Calculated properties

Formula, Space group, System, Method, net spin magnetization integrated over the cell [μ_B], Largest local spin magnetic moment μ_spin [μ_B]
ceria (CeO2), Fm-3m, "neutral O vacancy, 24-atom cell", DFT (PBE), 2, 0.291